* YMn₆Ga₂Sn₄ intermetallic (P6/mmm): r²SCAN product of resistivity and electron mean free path along the least favourable axis 29.7 ×10⁻¹⁶ Ω m², degree of spin polarization of the current 45 %
* erbium nickel germanide ErNiGe₂ (Immm): r²SCAN product of resistivity and electron mean free path along the least favourable axis 29.4 ×10⁻¹⁶ Ω m²